With PBEsol, we obtain for a neutral Cs vacancy in hexagonal CsNiF3 (P63/mmc) (30-atom cell) a total spin moment m_s of the cell of 13 μB and a max. atomic spin moment m_s of 1.712 μB.

Calculations on the alpha-wolfram (111) surface (film 14.6 angstroms in thickness) with PBE yield a work function Φ of 4.22 eV. When it is measured, the work function is 4.45 eV (bcc, (111) face, mean of 11 values).

Calculations on the (100) surface of InI (Cmcm) (9.5 Å film) with r2SCAN yield a VBM depth below vacuum of 5.41 eV.

Calculations on a sheet of Sn2Ge2Se5S3 with LAK (remark: doubtful: it includes the strain energy of another functional's geometry) yield a mixing enthalpy ΔH_mix with respect to SnGeSe4 and SnGeS4 in the same 2D structure of -1.901 meV atom⁻¹.